At the HSE06 ΔSCF on r²SCAN geometries level, interstitial C in beta-Si3N4 (P63/m) (charge +2, atom: N with 1 C at 1.39 Å and 3 Si at 1.85 to 1.96 Å, 1.4 Å from the defect) (remark: such values missed their lab check) shows a N 1s core-level shift relative to the same site in the perfect crystal of 3.54 eV and a N 1s core-level shift with respect to the site-averaged pristine bulk value of 3.24 eV.
According to HSE06 ΔSCF on r²SCAN+rVV10 geometries, an N atom (bonded to 3 C, and to Hf of the surface) of intact adsorbed NEt3 on hydroxylated (-111) face of monoclinic-phase HfO2 bearing 2.3 terminal and 2.3 bridging OH groups per square nanometer (adsorbate coverage of 0.76 per nm²) (remark: not checked against measurements) has a core-level N 1s binding-energy shift (relative to N bonded to 3 C in gaseous NEt3) of 0.43 eV.
At the r²SCAN ΔSCF on r²SCAN+rVV10 geometries level, an N atom (in C6H19N3OTa; bonded to 2 C and Ta; N-C 1.45 to 1.46 Å, N-Ta 2.00 Å) of the adsorbed product of the step O-Ta(NMe2)4* + H2O → O-Ta(NMe2)3(OH)* + HNMe2 (earlier: Ta(NMe2)5 binds at O-H and loses NMe2 as HNMe2) on α-cristobalite SiO2(101) with 4.9 single silanols per nm² (coverage 0.61 per nm²) (remark: not checked against measurements; the product may have lower forms) shows a core-level N 1s binding-energy shift (relative to N bonded to 2 C and Ta in gaseous Ta(NMe2)5, the mean over its unlike such atoms) of 0.74 eV, an initial-state part of the N 1s shift (relative to N bonded to 2 C and Ta in gaseous Ta(NMe2)5, the mean over its unlike such atoms) of 1.26 eV and a final-state (screening) part of the N 1s shift (relative to N bonded to 2 C and Ta in gaseous Ta(NMe2)5, the mean over its unlike such atoms) of -0.52 eV.
At the r²SCAN ΔSCF on r²SCAN+rVV10 geometries level, an N atom (bonded to 2 C and Mo; accepting an H bond from O; one of 2 alike) of intact adsorbed Mo(NMe2)4 on amorphous Al2O3 with 7.2 OH per nm² (coverage 0.90 per nm²) (remark: not checked against measurements; one small patch, and a learned potential made the glass; the surface is metastable, as it has a lower form; at best metastable, as a reacted form is lower) shows a core-level N 1s binding-energy shift (relative to N bonded to 2 C and Mo in gaseous Mo(NMe2)4) of 0.31 eV, an initial-state part of the N 1s shift (relative to N bonded to 2 C and Mo in gaseous Mo(NMe2)4) of 1.05 eV and a final-state (screening) part of the N 1s shift (relative to N bonded to 2 C and Mo in gaseous Mo(NMe2)4) of -0.74 eV.
According to PBEsol ΔSCF on r²SCAN geometries, a vacancy–B defect pair (V_Ga–B_Ga) in hexagonal gallium nitride (charge -3, atom: N with 1 B at 1.50 Å and 2 Ga at 1.90 Å, 1.5 Å from the defect) (remark: such values missed their lab check) has a N 1s core-level binding energy shift from the defect-free crystal of -2.18 eV.
According to RPBE ΔSCF on r²SCAN+rVV10 geometries, an N atom (bonded to 2 C, and to Ru of the surface) of intact adsorbed imidazole on Ru(0001)-(2×2) with 0.25 ML of O in hcp sites (adsorbate coverage of 0.99 per nm²) (remark: not checked against measurements) has a core-level N 1s binding-energy shift (relative to N bonded to 2 C in gaseous imidazole, after adding the adsorbate-free surface's work function) of 0.22 eV.
According to r²SCAN ΔSCF on r²SCAN+rVV10 geometries, an N atom (in C6H15NSi; bonded to 2 C and Si) of reacted SiH3(NiPr2) (split into C6H15NSi (on Al and Ru) and 2 × H (on Ru)) on clean (110)-oriented RuAl surface (adsorbate coverage of 1.00 per nm²) (remark: not checked against measurements; other products may be lower) has a N 1s CLS (reference: N bonded to 2 C and Si in SiH3(NiPr2) gas, WF of the adsorbate-free surface added) of -0.65 eV, an initial-state part of the N 1s shift (relative to N bonded to 2 C and Si in gaseous SiH3(NiPr2), after adding the adsorbate-free surface's work function) of 1.82 eV and a final-state (screening) part of the N 1s shift (relative to N bonded to 2 C and Si in gaseous SiH3(NiPr2), after adding the adsorbate-free surface's work function) of -2.47 eV.
According to HSE06 ΔSCF on r²SCAN geometries, a Sn-for-Al substitution (Sn_Al) in wurtzite aluminum nitride (charge +1, atom: N with 3 Al at 1.90 to 1.91 Å and 1 Sn at 2.03 Å, 2.0 Å from the defect) (remark: such values missed their lab check) has a N 1s core-level binding energy shift from the defect-free crystal of 1.01 eV.